crystal, case, theory, remark, result
amorphous InGaZnO4, "O atom (bonded to 2 In and 1 Ga; 3.58 Å from the defect) at interstitial H (charge -1; as a hydroxyl; nearest metals Ga at 2.5 Å, Ga at 2.7 Å, In at 2.8 Å, Ga at 3.2 Å and Zn at 3.2 Å)", LAK on r²SCAN geometries, "such values missed their lab check; a learned potential made the glass; it may ionize in a larger cell; metals trap two of the electrons, and in HSE06 such forms are almost never as stable as charge +1; includes a lasting rearrangement of the glass", quadrupole coupling C_Q of ¹⁷O 4.95 MHz
wurtzite GaN:Zr with 12.5% cation-site substitution and 4.17% of cation sites vacant for charge compensation, "no applied stress, one SQS realization with cell contents Ga40Zr6N48", r2SCAN, the same calculation in r2SCAN+rVV10 missed its lab check, optical permittivity perpendicular to c 5.69; optical permittivity along c 5.82
bare Ru(0001), "reaction CoCp(CO)2 → C7H4CoO2* + H* (by C-H scission; CoCp(CO)2 = dicarbonyl(cyclopentadienyl)cobalt) at a full inhibitor layer of bis(dimethylamino)dimethylsilane (bound by SiMe2(NMe2)2 → SiC6H17N2* + ½ H2; 1.9 per nm²), 1.57 nm² cell, gas at 10 Pa", transition-state theory on r²SCAN+rVV10, "not checked against measurements; an unconfirmed saddle; the inhibitors move aside, over an unknown barrier; with estimated vibrations", log10 of the prefactor of the reaction from the adsorbed state in s⁻¹ (250 °C) 11.6; log10 of the rate constant of the reaction from the adsorbed state in s⁻¹ (250 °C) 1.8
gaseous In(OEt), name: ethoxoindium, ωB97X-D3(BJ), -, In-O distance 2.018 Å